Calculated properties

[r2SCAN+SOC] intermetallic Mg2Rh3In (space group P4/mmm): DOS within ~0.2 eV of EF = 0.404 states/eV per atom